A Rh_In center in bixbyite indium oxide (Ia-3) (on the In site with 6 O neighbours at a mean 2.18 Å, net spin 1 μB at charge +1 and 0 μB at charge 0) was studied in r2SCAN meta-GGA (remark: this method missed its lab check), where its transition level ε(+/0) measured from the VBM equals 0.96 eV and its transition level ε(+/0) measured down from the CBM equals 0.71 eV.
A Ge_Y center in cubic yttrium oxide (Ia-3) (on the Y site with 6 O neighbours at a mean 2.28 Å, net spin 1 μB at charge -2 and 0 μB at charge -3) was studied in DD-r²SCAN, where its transition level ε(2−/3−) measured from the VBM equals 6.12 eV and its transition level ε(2−/3−) measured down from the CBM equals 0.70 eV.
Within G0W0 from r²SCAN + r²SCAN+rVV10 relaxation energies, a C_Sb center in monoclinic BiSbTe3 (P2/m) (an ordered alloy) (remark: an unsure finite-size correction; spin-orbit coupling matters here, and is left out; a charge may not be stable; not converged with the cell's size; not checked against measurements) is found to have a transition level ε(+/0) measured from the VBM of 0.28 eV and a transition level ε(0/−) measured from the VBM of 0.35 eV.
An Ir_Ga center in cubic gallium aluminum arsenide Ga7AlAs8 (F-43m) (an ordered alloy, on the 4a site with 4 As neighbours at a mean 2.46 Å) was studied in G0W0 from r²SCAN + r²SCAN relaxation energies (remark: spin-orbit coupling matters here, and is left out; less sure for a partly filled d or f shell; not converged with the cell's size; not checked against measurements), where its transition level ε(+/0) measured from the VBM equals 0.74 eV and its transition level ε(0/−) measured from the VBM equals 1.10 eV.
A Mg_Sn center in rutile tin dioxide (P42/mnm) (net spin 2 μB at charge 0 and 1 μB at charge -1) was studied in r2SCAN meta-GGA (remark: the spin is unsure; depends on the cell's size; this method missed its lab check), where its transition level ε(0/−) measured from the VBM equals 0.04 eV and its transition level ε(0/−) measured down from the CBM equals 1.74 eV.
Within PBEsol on r²SCAN geometries, an excess Ir atom in non-crystalline AlN (mean over cells' lowest sites) (remark: not checked against measurements; a learned potential made the glass; charge or spin leaves the guest in some cells; inside a band) is found to have a transition level ε(3+/2+) measured from the VBM of -0.21 eV.
Zr_Pt point defect in suspended monolayer 1T-PtSe2 was studied in r²SCAN+rVV10 (remark: such values missed their lab check), where its transition level ε(+/0) measured from the VBM equals -0.15 eV, its transition level ε(+/0) measured down from the CBM equals 1.72 eV, its Fermi-level position of the +1/0 charge-state transition, with the vacuum level as zero equals -6.10 eV, its transition level ε(0/−) measured from the VBM equals 1.84 eV, its transition level ε(0/−) measured down from the CBM equals -0.26 eV and its Fermi-level position of the 0/-1 charge-state transition, with the vacuum level as zero equals -4.11 eV.
Within DD-r²SCAN, the Mg_Al-H_i associate in corundum (alumina) (net spin 0 μB at charge 0 and 1 μB at charge -1, in a metastable form at charge 0) (remark: one charge is never the lowest (negative U)) is found to have a transition level ε(0/−) measured from the VBM of 7.39 eV and a transition level ε(0/−) measured down from the CBM of 2.76 eV.